Simulation summary

Within PET-OMat-S (machine-learned potential), tetragonal Zn<sub>2</sub>SSe in P-4m2 is found to have a volume of 21.9 Å³/atom.

rhombohedral CTi<sub>3</sub>O<sub>8</sub> in R3m was studied in MACE-MPA-0 (machine-learned potential), where its formation energy equals -2.55 eV/atom.

Within DFT (PBEsol), BaCd2S3 in Cmmm (on the lattice of SrCd2S3) is found to have a mean distance to the nearest neighbour of 2.582 Å and a mean distance from the Ba site to its 8 nearest neighbours of 3.202 Å.

Within MACE-MPA-0 (machine-learned potential), Ga3YN4 in Amm2 is found to have a formation energy of -0.61 eV/atom.

Within GLLB-SC, 2H-SiC is found to have a calculated smallest direct gap of 5.484 eV. Measurements on SiC (3C, F-43m) find a smallest direct gap of 6.0 eV (298 K).

tetragonal Rb<sub>2</sub>CaZnF<sub>6</sub> in P4/mmm (on the lattice of K2CaZnF6) was studied in HSE06@PBE, where its calculated band gap equals 7.33 eV.

Within PBE+D3(BJ), tetragonal Mg<sub>4</sub>CdO<sub>5</sub> in I4/m is found to have a volume of 10.5 Å³/atom.

Within DFT (r2SCAN), PbSi3CGe3 in R3m (at 6 GPa) is found to have a volume of 18.9 Å³/atom.

Within HSE06@PBE, trigonal Al<sub>5</sub>GaN<sub>6</sub> in P31m (-3% uniaxial strain along [0001]) is found to have a calculated smallest direct gap of 5.088 eV.

monoclinic Mn<sub>2</sub>CrO<sub>4</sub> in C2/c was studied in DFT (r2SCAN), where its lattice constant a equals 8.262 Å, its lattice constant b equals 8.328 Å, its lattice constant c equals 6.004 Å, its density equals 4.939 g/cm³, its mean distance to the nearest neighbour equals 1.949 Å and its β of the conventional cell equals 132.7 °.

Within PBE0, trigonal In<sub>2</sub>AlSb<sub>3</sub> in P3m1 (+2% uniaxial strain along [11-20]) is found to have a calculated band gap of 1.62 eV.

Within DFT (PBE), magnetite (Fe<sub>3</sub>O<sub>4</sub>) in Fd-3m is found to have a density of states within about 0.4 eV of the Fermi level of 0.475 states/eV per atom, a spin polarisation near the Fermi level of -72.59 % and a largest spin moment on one atom of 3.392 μB. In the lab, Fe3O4 (Fd-3m) shows an ordered moment of 3.82 μB (single crystal, for Fe, 298 K, A (tetrahedral) site, 1.2% Ti, room temperature uncertain).

α-BeO (+3% uniaxial strain along [11-20], other dimensions held) was studied in Tersoff (force field), where its energy relative to the unstrained cell equals 9.375 meV/atom and its uniaxial stress, positive in tension equals 13.29 GPa.

hexagonal BSb in P6<sub>3</sub>/mmc was studied in rev-vdW-DF2, where its volume equals 23.2 Å³/atom.

Within DFT-LDA, Nb5CN4 in R-3m is found to have a density of states within about 0.2 eV of the Fermi level of 0.421 states/eV per atom.

trigonal Ga<sub>3</sub>Al<sub>3</sub>As<sub>5</sub>Bi in P3m1 was studied in PET-OMat-S (machine-learned potential), where its lowest optical phonon at the zone centre (negative if imaginary) equals 31.77 cm⁻¹.

Within DFT-LDA, cubic LiAg<sub>7</sub> in Fm-3m (+4.5% shear strain between [001] and [110]) (remark: doubtful: the k-mesh, or the interpolation on it, may be too coarse) is found to have a density of states within about 0.2 eV of the Fermi level of 0.285 states/eV per atom.

Within vdW-DF-cx, tetragonal Hf<sub>2</sub>Ti<sub>2</sub>VN<sub>5</sub> in I4/mmm (at 16 GPa) is found to have a density of states within about 0.2 eV of the Fermi level of 0.446 states/eV per atom.

monoclinic TiPtSe<sub>4</sub> in P2/m (at 8 GPa) was studied in DFT-LDA (remark: doubtful), where its density of states within about 0.2 eV of the Fermi level equals 0.326 states/eV per atom.

trigonal W<sub>2</sub>Se<sub>3</sub>Te in P3m1 (+0.5% biaxial strain in the (0001) plane) was studied in rev-vdW-DF2, where its hole mass (harmonic mean over directions) equals 0.993 m_e, its energy relative to the unstrained cell equals 0.634 meV/atom and its mean in-plane stress, positive in tension equals 0.995 GPa.

Within DFT (PBE), trigonal GaAlAsSb in P3m1 is found to have a volume of 26.7 Å³/atom.

ZnBi2TiO6 in P4mm was studied in DFT (PBE), where its lattice constant a equals 5.301 Å, its lattice constant c equals 4.986 Å, its density equals 7.435 g/cm³, its mean distance to the nearest neighbour equals 1.978 Å and its shortest distance from Bi to another atom equals 2.317 Å.

In8P6AsSb in Cm (+1.12% shear strain between [001] and [010]) was studied in GFN1-xTB (tight binding), where its energy relative to the unstrained cell equals -2.401 meV/atom and its shear stress equals 0.130 GPa.

monoclinic HfZrO<sub>4</sub> in P2<sub>1</sub> (on the lattice of HfTiO4) was studied in DFT (PBEsol), where its calculated smallest direct gap equals 4.200 eV.